transition-state theory on ωB97M-V//r2SCAN+rVV10 with a CCSD(T) cluster correction predicts that the etch step (*Ge)(*Si)SiCl2 + Cl2(g) → (*Si)SiCl3 + *GeCl (Cl2 breaking the Si-Ge back bond; once the site has reacted with 1 Cl2; Ge in place of one of the site's Si neighbours) on Si(100)-(2×1), with one Cl on each dimer atom (1.18 nm² cell) (remark: r2SCAN+rVV10 missed its lab check on barriers; a lower path may exist; includes the strain of a crowded layer) has a log10 r (r in s⁻¹ per free site) from the gas phase at 1 Torr, 25 °C of -5.1, a log10 r (r in s⁻¹ per free site) from the gas phase at 1 Torr, 250 °C of -1.9, a log10 r (r in s⁻¹ per free site) from the gas phase at 1 Torr, 600 °C of 0.0, a log10(k/s⁻¹) from the adsorbed state at 25 °C of 1.0 and a log10(k/s⁻¹) from the adsorbed state at 250 °C of 5.5.

transition-state theory on r2SCAN+rVV10 gives the etch step CH3Cl(g) → CH3 (on 1 N) + Cl (on 1 Ga) (CH3Cl breaking its C-Cl bond) on bare GaN(10-10) (0.99 nm² cell) (remark: not checked against measurements) a log₁₀ of the barrier-crossing rate (s⁻¹ per free site) from the gas phase at 250 °C and 1 Torr of -3.4, a log₁₀ of the barrier-crossing rate (s⁻¹ per free site) from the gas phase at 600 °C and 1 Torr of -1.1, a log10(k/s⁻¹) for barrier crossing from the adsorbed state at 25 °C of -10.7, a log10(k/s⁻¹) for barrier crossing from the adsorbed state at 250 °C of -1.0 and a log10(k/s⁻¹) for barrier crossing from the adsorbed state at 600 °C of 4.2.

transition-state theory on HSE06-D3(BJ)//r2SCAN+rVV10 predicts that the etch step F2(g) → F (on 1 O) + F (on 1 Ti) (F2 breaking its F-F bond) on bare rutile-phase TiO2(110) slab (surface unit cell of 1.15 nm²) (remark: not checked against measurements; a barrierless path may exist; sensitive to the slab's thickness) has a log10 r (r in s⁻¹ per free site) from the gas phase at 1 Torr, 25 °C of 2.2, a log10 r (r in s⁻¹ per free site) from the gas phase at 1 Torr, 250 °C of 2.6, a log10 r (r in s⁻¹ per free site) from the gas phase at 1 Torr, 600 °C of 2.9 and a log10(k/s⁻¹) from the adsorbed state at 25 °C of 9.4.

transition-state theory on r2SCAN+rVV10 gives the etch step (*Ge)2(*GeH)Si(OH) + H2O(g) → (*Ge)2Si(OH)2 + *GeH2 (H2O breaking the Si-Ge dimer bond) on hydrogen-passivated Si0.5Ge0.5(100)-2×1 surface with a single H bonded to every dimer atom (central Si with r(Si–O) = 1.66 Å and r(Si–Ge) = 2.39, 2.39, 2.46 Å before reaction, scissile bond 2.46 Å, A_cell = 1.22 nm²) (remark: this method missed its lab check on barriers; one random arrangement of the alloy) a log₁₀ of the barrier-crossing rate (s⁻¹ per free site) from the gas phase at 25 °C and 1 Torr of -10.2, a log₁₀ of the barrier-crossing rate (s⁻¹ per free site) from the gas phase at 250 °C and 1 Torr of -4.9, a log₁₀ of the barrier-crossing rate (s⁻¹ per free site) from the gas phase at 600 °C and 1 Torr of -1.9, a log10(k/s⁻¹) for barrier crossing from the adsorbed state at 25 °C of -7.3, a log10(k/s⁻¹) for barrier crossing from the adsorbed state at 250 °C of 0.9 and a log10(k/s⁻¹) for barrier crossing from the adsorbed state at 600 °C of 5.3.

transition-state theory on rev-vdW-DF2//r2SCAN+rVV10 predicts that the reaction N-BCl2* + N2H4 → N-BCl(NHNH2)* + HCl (co-reactant's ligand exchange; following N-H* + BCl3 → N-BCl2* + HCl; the grafted B is bonded to one NH of the surface) on β-Si3N4(0001) surface with 6.0 NH2/nm² and 6.0 NH/nm² (surface cell area 1.50 nm²) (remark: r2SCAN+rVV10 missed its lab check on barriers; the products lie above the transition state) has a log10 r (r in s⁻¹ per free site), from the gas phase at 1 Torr and 200 °C of 4.7, a log10 r (r in s⁻¹ per free site), from the gas phase at 1 Torr and 300 °C of 4.0, a log10 r (r in s⁻¹ per free site), from the gas phase at 1 Torr and 400 °C of 3.5, a log10(k/s⁻¹) from the adsorbed state at 100 °C of 5.9, a log10(k/s⁻¹) from the adsorbed state at 200 °C of 7.4 and a log10(k/s⁻¹) from the adsorbed state at 300 °C of 8.4.

transition-state theory on HSE06-D3(BJ)//r2SCAN+rVV10 gives the etch step (*O)3SiBr + HF(g) → (*O)3SiF + HBr(g) (HF replacing Br) on α-cristobalite SiO2(101) with 4.9 single silanols per nm² (1.63 nm² cell) (remark: r2SCAN+rVV10 missed its lab check on barriers) a log₁₀ of the barrier-crossing rate (s⁻¹ per free site) from the gas phase at 25 °C and 1 Torr of -17.0, a log₁₀ of the barrier-crossing rate (s⁻¹ per free site) from the gas phase at 250 °C and 1 Torr of -8.7, a log₁₀ of the barrier-crossing rate (s⁻¹ per free site) from the gas phase at 600 °C and 1 Torr of -4.2, a log10(k/s⁻¹) for barrier crossing from the adsorbed state at 25 °C of -14.9, a log10(k/s⁻¹) for barrier crossing from the adsorbed state at 250 °C of -3.2 and a log10(k/s⁻¹) for barrier crossing from the adsorbed state at 600 °C of 3.1.

transition-state theory on RPBE//r2SCAN+rVV10 predicts that the reaction H2(g) + Cl* → H* + HCl(g) (exchange with a surface group; the two bonds swap partners) at a surface Si atom on 4H-SiC(11-20) with all other sites capped by H (adjacent C-H group, surface supercell of 1.07 nm²) (remark: not checked against measurements) has a log10 r (r in s⁻¹ per free site), from the gas phase at 1 Torr and 1100 °C of -4.4, a log10 r (r in s⁻¹ per free site), from the gas phase at 1 Torr and 1350 °C of -3.0 and a log10 r (r in s⁻¹ per free site), from the gas phase at 1 Torr and 1600 °C of -2.0.

transition-state theory on rev-vdW-DF2//r2SCAN+rVV10 predicts that the etch step (*Ge)2(*GeH)GeH + MeOH(g) → (*Ge)2(*GeH)Ge(OCH3) + H2(g) (MeOH replacing H) on Ge(100)-(2×1), with one H on each dimer atom (1.28 nm² cell) (remark: r2SCAN+rVV10 missed its lab check on barriers) has a log₁₀ of the barrier-crossing rate (s⁻¹ per free site) from the gas phase at 25 °C and 1 Torr of -17.8, a log₁₀ of the barrier-crossing rate (s⁻¹ per free site) from the gas phase at 250 °C and 1 Torr of -9.3, a log₁₀ of the barrier-crossing rate (s⁻¹ per free site) from the gas phase at 600 °C and 1 Torr of -4.7, a log10(k/s⁻¹) for barrier crossing from the adsorbed state at 25 °C of -12.3, a log10(k/s⁻¹) for barrier crossing from the adsorbed state at 250 °C of -2.2 and a log10(k/s⁻¹) for barrier crossing from the adsorbed state at 600 °C of 3.2.